Compound & Case & Theory & Remark & Reaction energy ΔE for passivation with a reservoir of Cl2 molecules (Fermi level in the middle of the germanium band gap, negative when exothermic) [eV] & E(products) − E(reactants) for passivation by HCl yielding 1/2 H2, with εF at germanium midgap [eV] \\
\hline
Ge dangling bond with three O back-bonds plus an added Cl atom near the interface between GeO2 and Ge(001) & 3.6 Å into the amorphous GeO2 from interface 2 & HISS & one site in one model; a nearby site is lower; a lower state of another sort isn't counted; the site was built around H, so may be tight; a lower structure may be missing; not checked against measurements & -2.33 & -1.31 \\